r2SCAN+rVV10 run on amorphous Si3N4 surface with 4.3 NH2 nm⁻² and 4.3 NH nm⁻², tetrakis(dimethylamido)titanium adsorbed on a full inhibitor layer of acetic acid (bound by AcOH + NH2* → C2H3O2* + NH3; 4.3 per nm²), 1.16 nm² supercell (remark: one patch of a glass that a learned potential made; the slab has a lower form) finished: closest approach of the molecule's N to any inhibitor H atom = 2.49 Å, height of the precursor Ti atom above the topmost heavy atom of the undisturbed layer = 2.0 Å, net molecular charge in the adsorbed state (Bader partitioning) = 0.04 e
r2SCAN+rVV10 run on bare W(110), tetrakis(dimethylamido)hafnium adsorbed on a full inhibitor layer of ethanol (bound by EtOH → C2H5O* + ½ H2; 6.7 per nm²), less one molecule per cell,, 1.48 nm² cell (remark: the reference layer relaxed to a lower form) finished: closest approach of the molecule's N to any inhibitor H atom = 2.54 Å, height of the precursor Hf atom above the topmost heavy atom of the undisturbed layer = 3.5 Å, net molecular charge in the adsorbed state (Bader partitioning) = 0.02 e
r2SCAN+rVV10 run on a-HfO2 (6.7 OH/nm²), (cyclopentadienyl)tris(dimethylamido)hafnium adsorbed on a full inhibitor layer of benzenethiol (bound by PhSH + OH* → C6H5S* + H2O; 4.2 per nm²), 1.19 nm² supercell (remark: one patch of a glass that a learned potential made) finished: closest approach of the molecule's N to any inhibitor H atom = 2.51 Å, height of the precursor Hf atom above the topmost heavy atom of the undisturbed layer = 2.6 Å, net molecular charge in the adsorbed state (Bader partitioning) = 0.01 e
r2SCAN+rVV10 run on hydroxylated monoclinic ZrO2(-111) facet bearing 4.5 bridging OH groups per square nanometer, tetrakis(dimethylamido)zirconium adsorbed on a full inhibitor layer of bis(dimethylamino)dimethylsilane (bound by SiMe2(NMe2)2 + H* → SiC4H12N* + C2H7N; 2.3 per nm²), 1.33 nm² supercell (remark: the reference layer relaxed to a lower form) finished: closest approach of the molecule's N to any inhibitor H atom = 2.51 Å, height of the precursor Zr atom above the topmost heavy atom of the undisturbed layer = 3.4 Å, net molecular charge in the adsorbed state (Bader partitioning) = 0.01 e